{"formula": "LiCa₆LaTi₈O₂₄", "sg": "Pm", "case": "(010) surface", "xc": "DFT-r2SCAN", "γ_surf [J/m²]": 1.17}
{"formula": "ZrTi₃₅N₄₂", "sg": "P1", "xc": "DFT-r2SCAN", "density ρ [g cm⁻³]": 4.92, "decomposition energy (negative if stable) [meV/atom]": 52, "energy of cohesion [eV atom⁻¹]": 6.54, "N(EF) [per eV per atom]": 0.17}
{"formula": "NiGaSi", "sg": "F-43m", "case": "(111) surface, sites: 2", "xc": "RPA, on RPBE's structures", "RPA adsorption energy of H [eV]": -0.49}
{"formula": "Pt₁₃Ag₂Au₃B₂", "sg": "P31m", "xc": "DFT-r2SCAN", "net magnetic moment μ [Bohr magnetons per atom]": 0.00}
{"formula": "Ac₂TeSe", "sg": "I4₁/amd", "xc": "r2SCAN+rVV10", "B0 [GPa]": 64}
{"formula": "BaNd₄Os₅Si₁₅", "sg": "I4", "case": "(312) surface", "xc": "DFT-r2SCAN", "γ_surf [J/m²]": 1.43}
{"formula": "RhPdCu₂ZnAl₃", "sg": "P4mm", "case": "(110) surface", "xc": "RPBE", "energy of hydrogen adsorption with the revised Perdew–Burke–Ernzerhof (RPBE) functional [eV]": -0.19}
{"formula": "Ca5Ag2Sn4", "sg": "Pbam", "case": "(210) surface", "xc": "DFT-r2SCAN", "electron work function [eV]": 3.06}
{"formula": "NiIr₃Si₂", "sg": "P4̄m2", "case": "(201) surface, ISPIN = 1", "xc": "DFT-r2SCAN", "γ_surf [J/m²]": 2.27}
{"formula": "Ba₁₃LaAcSn₁₃O₄₂", "sg": "P1", "xc": "B3LYP", "enthalpy of formation [eV atom⁻¹]": -2.36}
{"formula": "Hg₂Cd₅Zn₂Te₃Se₆", "sg": "I4̄m2", "xc": "r2SCAN+rVV10", "enthalpy of formation [eV atom⁻¹]": -0.57}
{"formula": "Mg₂RhHfTaO₈", "sg": "C2", "case": "(100) surface, slab: large", "xc": "the study of adsorption in HSE06+D4 (starting from r2SCAN's structures)", "energy of adsorption of OH from the D4-corrected HSE06 hybrid functional [eV]": 1.66}
{"formula": "ScGaTe₃", "sg": "Cmc2₁", "xc": "DFT-r2SCAN", "enthalpy of formation [eV atom⁻¹]": -0.92}
{"formula": "Ba₃Ca₂As₃", "sg": "P6₃/mcm", "xc": "DFT-HSE06", "theoretical band gap Eg [eV]": 0.34}
{"formula": "Mg₁₄InPb", "sg": "P4/mmm", "case": "(100) surface", "xc": "RPBE", "energy of chlorine adsorption with the revised Perdew–Burke–Ernzerhof (RPBE) functional [eV]": -1.99, "*OH adsorption energy ΔE from RPBE [eV]": -1.56, "Cl adsorption energy minus OH adsorption energy (RPBE) [eV]": -0.43}
{"formula": "La₄IrCu₂Si₃HCl", "sg": "P3m1", "xc": "DFT-r2SCAN", "remark": "the magnetic order is undecided", "maximum local moment m_max [μB]": 0.14, "net magnetization [T]": 0.03, "abs(P(EF)) [%]": 16}
{"formula": "Li₂TiN₂", "sg": "P4₂/nmc", "xc": "DFT-r2SCAN", "theoretical band gap Eg [eV]": 2.15}
{"formula": "Cs₂Mg₂₅H₅₂", "sg": "C2/m", "xc": "DFT-HSE06", "theoretical band gap Eg [eV]": 3.91}
{"formula": "glaserite-type K₃ScV₂O₈", "xc": "G0W0 from r2SCAN", "lowest direct r2SCAN+G0W0 bandgap [eV]": 5.74, "r2SCAN-based G0W0 direct–fundamental gap difference [eV]": 0.07}
{"formula": "Tb2Ni2Al", "sg": "Immm", "xc": "DFT-r2SCAN", "B0 [GPa]": 97}
{"formula": "CsRbCa₂TiTa₂O₁₀", "sg": "P2₁", "xc": "DFT-r2SCAN", "shear modulus G [GPa]": 43, "E [GPa]": 104}
{"formula": "Sr3B3N4SCl", "sg": "Cmc21", "xc": "r2SCAN+rVV10, with faces that a learned potential relaxed and DFT didn't", "formation energy of a 5 nm nanoparticle from MLIP-relaxed slabs (no DFT relaxation) [eV atom⁻¹]": -1.512}
{"formula": "Co₂Ir₅Zn", "sg": "P6̄m2", "xc": "DFT-r2SCAN", "remark": "the magnetic order is undecided", "net magnetic moment μ [Bohr magnetons per atom]": 0.64}
{"formula": "RuW₁₇S₃₆", "sg": "Amm2", "xc": "r2SCAN+rVV10", "volume per atom [Å^3/atom]": 18.1}
{"formula": "K2Ba6Ge4Te5", "sg": "C2", "case": "(121) surface", "xc": "r2SCAN+rVV10", "remark": "perhaps lowered by a distortion", "γ_surf [J/m²]": 0.43}
{"formula": "Ta₅CN₄", "sg": "P6̄m2", "xc": "DFT-r2SCAN", "volume per atom [Å^3/atom]": 10.9}
{"formula": "BaAl₂O₄", "sg": "P6₃/mcm", "xc": "DFT-r2SCAN", "static εr": 11.6}
{"formula": "RhTc2O6", "sg": "P-31m", "case": "(20-21) surface", "xc": "DFT-r2SCAN", "γ_surf [J/m²]": 1.38}
{"formula": "RbRh2HgSn5", "sg": "I4/mcm", "xc": "DFT-r2SCAN", "density ρ [g cm⁻³]": 7.70, "energy of cohesion [eV atom⁻¹]": 3.42, "N(EF) [per eV per atom]": 0.299}
{"formula": "Zr7Ni8Sb8", "sg": "F-43m", "xc": "DFT-r2SCAN", "enthalpy of formation [eV atom⁻¹]": -0.73}
{"formula": "Ni₂Ge", "sg": "P2₁/m", "experiment": "Ni2Ge (Pnma): formation enthalpy = -26.3 kcal/mol, or -0.38 eV/atom (298 K)", "xc": "DFT-r2SCAN", "enthalpy of formation [eV atom⁻¹]": -0.24}
{"formula": "ZrTa2C3", "sg": "Immm", "xc": "DFT-r2SCAN", "shear modulus G [GPa]": 215, "E [GPa]": 522}